First-principles data

MgCu in P4/mmm, on the lattice of MgNi
functional: r2SCAN
density of states within about 0.2 eV of the Fermi level: 0.264 states/eV per atom
mean Fermi velocity: 12.15 10⁵ m/s

HfTaN in P3m1
functional: TM
density of states within about 0.2 eV of the Fermi level: 0.222 states/eV per atom
mean Fermi velocity: 4.659 10⁵ m/s
Drude plasma energy (mean over directions): 3.362 eV
Drude plasma energy (in the basal plane): 3.079 eV
Drude plasma energy (along c): 3.865 eV
resistivity times mean free path, ρλ (mean over directions): 24.84 10⁻¹⁶ Ω m²

CuSn3O4 in Pmm2
functional: optB88-vdW
density of states within about 0.2 eV of the Fermi level: 0.236 states/eV per atom

MgMoAu2 in P4/mmm, on the lattice of MgMoIr2
functional: TM
density of states within about 0.2 eV of the Fermi level: 0.419 states/eV per atom
mean Fermi velocity: 5.692 10⁵ m/s

MoAu3Zn2 in P4/mmm, on the lattice of MoRh3Zn2
functional: OFR2
density of states within about 0.2 eV of the Fermi level: 0.412 states/eV per atom

CaLa2AlO in P4/mmm
functional: LDA
density of states within about 0.2 eV of the Fermi level: 0.519 states/eV per atom

Hf2InN in R3m
functional: PBEsol
density of states within about 0.2 eV of the Fermi level: 0.362 states/eV per atom
mean Fermi velocity: 4.837 10⁵ m/s
shear modulus (Hill average): 97.70 GPa
Young's modulus (Hill average): 242.2 GPa
Drude plasma energy (mean over directions): 3.896 eV
Drude plasma energy (in the basal plane): 4.253 eV

AuZn in P-6m2
functional: mBEEF
density of states within about 0.2 eV of the Fermi level: 0.377 states/eV per atom

Nb3CoAl3Ga2 in P-62m
functional: PBEsol+SOC
density of states within about 0.2 eV of the Fermi level: 0.912 states/eV per atom
largest spin moment on one atom: 0.412 μB
largest orbital moment on one atom, in size: 0.018 μB

TiIrGe in P-6m2, +1.5% uniaxial strain along [0001]
functional: r2SCAN
density of states within about 0.2 eV of the Fermi level: 0.709 states/eV per atom
mean Fermi velocity: 3.954 10⁵ m/s
energy relative to the unstrained cell: 3.470 meV/atom
uniaxial stress, positive in tension: 4.615 GPa

Sc2HfN3 in P-3m1
functional: HSE06
density of states within about 0.2 eV of the Fermi level: 0.143 states/eV per atom
shear modulus (Hill average): 184.2 GPa
Young's modulus (Hill average): 438.7 GPa
elastic constant C11: 486.8 GPa
elastic constant C12: 113.2 GPa
elastic constant C13: 112.4 GPa

YZrSn in P4/nmm, on the lattice of YZrBi
functional: optB88-vdW
density of states within about 0.2 eV of the Fermi level: 0.817 states/eV per atom

FeCo2Ga in Fm-3m
functional: PBEsol
density of states within about 0.2 eV of the Fermi level: 0.288 states/eV per atom
mean Fermi velocity: 5.896 10⁵ m/s
spin polarisation near the Fermi level: 51.62 %
largest spin moment on one atom: 2.764 μB

LiPtGa in P63/mmc
functional: HSE06
density of states within about 0.2 eV of the Fermi level: 0.282 states/eV per atom

TaVMoRu in P4mm
functional: PBEsol
density of states within about 0.2 eV of the Fermi level: 0.463 states/eV per atom
mean Fermi velocity: 3.751 10⁵ m/s

W4C3 in Cmmm, on the lattice of V4C3
functional: SCAN+rVV10
density of states within about 0.2 eV of the Fermi level: 0.312 states/eV per atom